crystal; space group; method; density of states within about 0.4 eV of the Fermi level [states/eV per atom]
GaBiO2; #12; r2SCAN; 0.113